DFT results

When a free-standing (011) film of 8 cation layers cut from monoclinic (P21/c) Hf0.5Zr0.5O2 (Hf and Zr in alternate planes, with 3 × (O replaced by 2 F) on each face per 38 Å² cell) is calculated with r2SCAN+rVV10 (remark: not checked against measurements), the effective coordination number in cation layer 1 (counted from the surface, mean of both faces) is 5.9, the effective coordination number in cation layer 2 (counted from the surface, mean of both faces) is 6.75, the effective coordination number in cation layer 3 (counted from the surface, mean of both faces) is 6.7 and the effective coordination number in cation layer 4 (counted from the surface, mean of both faces) is 6.5.
We ran r2SCAN+rVV10 on a free-standing (100) film of 6 cation layers cut from body-centred tetragonal (P42/mnm) ZnO (indexed on a 5.5 × 5.5 × 3.3 Å cell, 2×1 cell, with 2 H2O taken up on each face per 36 Å² cell) (remark: not checked against measurements) and found that its effective coordination number in cation layer 1 (counted from the surface, mean of both faces) is 3.9, its effective coordination number in cation layer 2 (counted from the surface, mean of both faces) is 4.0 and its effective coordination number in cation layer 3 (counted from the surface, mean of both faces) is 4.0.